When Al3S4 [C2/m] is calculated with hybrid DFT (HSE06) (remark: doubtful: it includes the strain energy of another functional's geometry), the E_f is -0.99 eV/atom.

When NaLi2LaP2 [P-3m1] is calculated with BLYP (remark: doubtful: it includes the strain energy of another functional's geometry), the E_f is -1.03 eV/atom.